* hexagonal GaV₄C₃ (0001) surface (P6₃/mmc, #194): r2SCAN meta-GGA specific surface energy 2.5 J m-2
* hexagonal ScBa₃B₉O₁₈ (P6₃/m, #176): r2SCAN meta-GGA ρ_calc 3.83 g cm⁻³, energy relative to competing phases 1 meV/atom, crystal binding energy relative to isolated atoms 6.70 eV per atom
* Fe2Ni3 (P4/mmm): r2SCAN meta-GGA ΔHf -0.1 eV per atom
* Tl2MoF6 (P-3m1): r2SCAN+U ρ_calc 6.84 g cm⁻³, energy relative to competing phases 5 meV/atom
* triclinic Cs₄PdP₂O₈ (P1̄, #2): HSE06 hybrid DFT theoretical band gap 4.1 eV
* LiAlGeSe4 (I-4): r2SCAN+rVV10 shear modulus of elasticity 18 GPa, E 46 GPa
* orthorhombic Mg₆Ge₂Si (110) surface (Immm, #71): r2SCAN meta-GGA ionization energy 3.4 eV
* In2SbAs (P-4m2), (112) surface: r2SCAN+rVV10 ionization energy 4.9 eV